Calculated properties

At the harmonic transition-state theory on RPBE//rev-vdW-DF2 level, the reaction Ir(acac)(CO)2* → Ir(CO)2* + acac* on Ir(111) precovered with 7.4 Si per nm² (1.61 nm² cell, acac: acetylacetonate) (remark: may be too fast, as any rise to the separated fragments isn't counted) shows a log10 of the forward rate constant in s⁻¹ (200 °C) of 12.8, a log10 of the forward rate constant in s⁻¹ (300 °C) of 13.1, a log10 of the forward rate constant in s⁻¹ (400 °C) of 13.1 and a log10 of the reaction probability per collision from the gas (300 °C) of -2.0.

According to r2SCAN meta-GGA, an O atom (bonded to 1 Ga and 3 Zn; 3.06 Å from the defect) at an O vacancy holding one H (charge +1; as H on metal; the missing O was bonded to 2 Ga and 2 Zn; nearest metals Zn at 1.6 Å, Zn at 1.9 Å, Ga at 3.1 Å, Zn at 3.1 Å and Ga at 3.2 Å) in amorphous gallium-zinc oxide (1:1 Ga:Zn) (remark: such values missed their lab check; a learned potential made the glass; includes a lasting rearrangement of the glass; the sign means little, as η is near 1) has a quadrupole coupling C_Q of ¹⁷O of -1.88 MHz and a field-gradient asymmetry η of 1.

According to r2SCAN+rVV10, monoclinic HfO$_2$, space group P21/c, doped with zinc (9.38% of cation sites) and containing 4.69% compensating oxygen vacancies (stress-free, one quasi-random Hf29Zn3O61 cell) has a monoclinic angle of 99.2 degrees and a volume per cation site of 34.08 Å³.

At the PBEsol on r2SCAN geometries level, an extra Sn atom in amorphous AlN (charge +4, Fermi level at mid-gap, mean over cells' lowest sites) (remark: not checked against measurements; a learned potential made the glass) shows a solution energy (against bulk Sn) of 4.45 eV and a solution energy (against a free Sn atom) of 0.89 eV.

At the r2SCAN+rVV10 level, the reaction Si3H8 → SiH(SiH3)2* + H* (opening one of the surface's Si-O bonds) on dried amorphous SiO2, with strained, exposed Si and 1.4 free OH per nm² (1.45 nm² cell) (remark: this method missed its lab check on barriers; one patch of a glass that a learned potential made; the slab has a lower form) shows an activation barrier (from the adsorbed state) of 0.46 eV and a transition-state energy (relative to the separated reactants) of -0.12 eV.

At the RPBE on rescaled r2SCAN geometries level, cleavage through a sheet of As on Rh sites in the (111) plane of Rh (Fm-3m) (4.0 As per nm² or 1 per 4 primitive cells of the plane, neutral cell, cut between atomic planes 2.19 Å apart) (remark: not checked against measurements) shows a change in the rigid work of separation per As atom (from the pure crystal's) of -1.15 eV, a peak traction (in rigid separation, estimated at r2SCAN's peak opening) of 24.3 GPa and a relative change in the peak traction (from the pure crystal's, estimated at r2SCAN's peak opening) of -18.4 %.

At the HSE06 hybrid DFT level, the vacancy–hydrogen complex (V$_{N}$–H$_{i}$) in beta-Si$_3$N$_4$ (P6$_3$/m) (charge -3, spin 1/2, on the N site with 3 Si at a mean 1.74 Å, about Cs symmetry, nucleus: Si with 4 N at 1.69 to 1.77 Å, 3.41 Å from the atom with the most spin) (remark: the isotropic part lacks core polarization) shows a principal ²⁹Si hyperfine value (smallest in size) of -42.1 MHz, a principal ²⁹Si hyperfine value (middle in size) of -42.1 MHz and a principal ²⁹Si hyperfine value (largest in size) of -48.7 MHz.

According to HSE06 (relaxed in HSE06), substitutional F at the O site in low-density amorphous InGaZnO$_4$ (ρ = 5.53 g/cm³) (at an O site originally bonded to Ga at 1.85 Å, Zn at 1.87 Å, Zn at 1.97 Å) (remark: a learned potential made the glass; not checked against measurements; one site in one model; the glass itself moved as HSE06 relaxed it) has a reaction energy of filling the O vacancy (negative if favourable) (from ½F2, charge 0 when empty and +1 when filled, Fermi level at the conduction band minimum) of -4.74 eV and a reaction energy of filling the O vacancy (negative if favourable) (from ½F2, charge +2 when empty and +1 when filled, Fermi level at the conduction band minimum) of -4.33 eV.

According to harmonic transition-state theory on optB88-vdW//rev-vdW-DF2, the decomposition of surface-bound PFO to surface-bound PF and oxygen adatom on Mo(110) (remark: the same calculation in rev-vdW-DF2 missed its lab check on barriers) has a log10 of the forward rate constant in s⁻¹ (200 °C) of 8.9, a log10 of the forward rate constant in s⁻¹ (300 °C) of 9.6, a log10 of the forward rate constant in s⁻¹ (400 °C) of 10.1 and a log10 of the backward rate constant in s⁻¹ (300 °C, per site at unit coverages) of -3.5.

At the RPBE on rescaled r2SCAN geometries level, B$_{i}$ migration in intermetallic NiAl (Pm-3m) (remark: not checked against measurements; one hop wasn't confirmed by a DFT saddle, so a barrier may be higher; a lower path may have been missed) shows a migration barrier for diffusion in three dimensions (without zero-point energy) of 0.19 eV and a migration barrier for diffusion in three dimensions (with zero-point energy from r2SCAN) of 0.15 eV.

According to PBE0-D3(BJ)/SMD//B3LYP-D4, the breaking of the Sn-O bond in a cluster model of SnO$_2$, Sn(OH)$_3$-OSn(OH)$_3$, on reaction with NH$_3$ in the aqueous phase (3 further explicit waters, etchant at 1 mol/L, a path on which the metal first binds the new group) (remark: this method missed its lab check; includes the metal's uptake of water; the metal may hold too few waters; forms with a further bridge, which can be much lower, were left out) has a Gibbs energy of the reactant complex relative to the separated reactants (25 °C) of -81.0 kJ/mol, a Gibbs energy of the first transition state relative to the separated reactants (Sn-N forms, 25 °C) of -38.0 kJ/mol, a Gibbs energy of the intermediate relative to the separated reactants (with the bond whole and a new group other than water on the metal, 25 °C) of -106.9 kJ/mol, a Gibbs energy of the second transition state relative to the separated reactants (Sn-O breaks, 25 °C) of -54.3 kJ/mol and a Gibbs energy of the product complex relative to the separated reactants (25 °C) of -62.5 kJ/mol.

According to TASK on r2SCAN geometries, the I3 (T2) fault on the (0001) plane of Si (P6$_3$/mmc) (repeated every 51 Å) (remark: not checked against measurements) has a computed band gap without the fault of 0.874 eV.

According to PBE0-D3(BJ)//ωB97X-D3(BJ), gaseous S2F10 (name: disulfur decafluoride) has a vertical ionization energy of 13.03 eV and an adiabatic ionization energy of 11.03 eV.

At the r2SCAN with HSE06 band edges level, Mg on Ge's site in rutile GeO2 (P42/mnm) (remark: a further charge may be stable) shows a highest stable charge of 0.00 e and a lowest stable charge of -2 e.

According to r2SCAN meta-GGA, an In atom (bonded to 5 O; 3.44 Å from the defect) at interstitial H (charge +1; as a hydroxyl; nearest metals In at 2.5 Å, In at 2.6 Å, In at 2.9 Å, In at 3.1 Å and In at 3.3 Å) in am-In$_2$O$_3$ (remark: not checked against measurements; a learned potential made the glass; the structure isn't a minimum in HSE06; without the cell's charged background, about 0.2 eV higher per unit of positive charge; with the core hole its sign may differ) has an initial-state In 1s binding-energy shift (relative to its element's mean in the defect-free film) of 0.39 eV and an initial-state In 1s binding-energy shift (relative to the same atom without the defect) of 0.01 eV.

According to r2SCAN+rVV10, yttrium-doped wurtzite Al$_{0.83}$Sc$_{0.17}$N (2.08% of cation sites) (stress-free, one quasi-random Al39Sc8YN48 cell) has a mean Bader charge of Al of 2.50 e, a mean Bader charge of Y of 1.95 e, a mean Bader charge of Sc of 1.88 e and a mean Bader charge of N of -2.38 e.